DFT results

## ZnCdCu2O4 in Cm
DFT-PBE results
heat of formation: -0.73 eV per atom

## AlInNa2 in F-43m
DFT-PBEsol results
bulk modulus K: 30 GPa

## TiSiO4 in F-43m, under an applied pressure of 5 GPa
PET-OMat-S (machine-learned potential) results
remark: without LO-TO splitting
highest phonon wavenumber at q = 0 (without LO–TO splitting): 1126 cm^-1

## ZnCdSSe in P3m1, +3.38% shear, axes [0001] and [11-20]
RPBE results
energy difference ΔE with respect to the unstrained lattice: 1.613 meV per atom
shearing stress: 0.600 GPa